amorphous In-Ga oxide (In:Ga = 1:2), Ga atom (neighbours O at 1.81, 1.83, 1.83 and 1.85 Å; nearest metal Ga at 2.99 Å; 2.44 Å from the defect) at interstitial H (charge +1; as a hydroxyl; nearest metals Ga at 2.4 Å, In at 2.6 Å, In at 2.7 Å, In at 3.0 Å and Ga at 3.1 Å)
functional: HSE06 on r2SCAN geometries
remark: such values missed their lab check; a learned potential made the glass
gallium-71 quadrupolar coupling C_Q: -15.3 MHz
η (EFG): 0.51

MoOCl₄(ads) on bare monoclinic-phase ZrO₂(1̄11), non-dissociative adsorption, θ = 0.75 nm⁻²
functional: RPA@PBEsol//r2SCAN+rVV10
remark: not checked against measurements; partly dissociated, with a bond stretched by over 18%
E_ad (negative values indicate attraction to the surface): -2.91 eV